Sr2Pt3AuGe4 (P-4m2), neutral Ge vacancy (site 2 of 3), 30-atom cell, from the pure elements
functional: PET-OMAD-S (machine-learned potential)
E<sub>form</sub>: 1.56 eV

MoReSe4 (Pmmn), sheet, 2 layers
functional: HSE06+D3(BJ)
density of states N(E) averaged over approximately E<sub>F</sub> ± 0.2 eV: 0.355 states/eV per atom

Fe<sub>4</sub>CoPdNi<sub>2</sub> (Pm, no. 6), neutral V<sub>Pd</sub> defect (next to 2 Co, 8 Fe and 3 Pd), 48-atom supercell, referenced to the pure elements
functional: vdW-DF2
remark: doubtful: it includes the strain energy of another functional's geometry
E<sub>form</sub>: 0.62 eV

Ti<sub>2</sub>WCo<sub>3</sub>Al<sub>3</sub> (Amm2, no. 38)
functional: HSE06
density of states N(E) averaged over approximately E<sub>F</sub> ± 0.4 eV: 0.448 states/eV per atom

Mg<sub>2</sub>Zn<sub>2</sub>S<sub>3</sub>Te (P3m1, no. 156), neutral Zn<sub>i</sub> defect, 32-atom supercell, referenced to the pure elements
functional: PBEsol
E<sub>form</sub>: 1.89 eV

HfZr3Zn8 (P3m1), neutral Zr vacancy (next to 3 Hf, 12 Zn and 1 Zr), 36-atom cell
functional: r2SCAN
density of states N(E) averaged over approximately E<sub>F</sub> ± 0.4 eV: 0.813 states/eV per atom

HfMo<sub>2</sub>O<sub>8</sub> (P-3m1, no. 164), isolated sheet, 2-layer slab
functional: r2SCAN+rVV10
E<sub>vac</sub> − E<sub>CBM</sub>: 5.43 eV

MgCr<sub>5</sub>Te<sub>6</sub>Se<sub>2</sub> (R3m, no. 160)
functional: PBEsol
remark: doubtful: the average over energy may be far from the value at the Fermi level itself, and can even change the other way
density of states N(E) averaged over approximately E<sub>F</sub> ± 0.4 eV: 0.287 states/eV per atom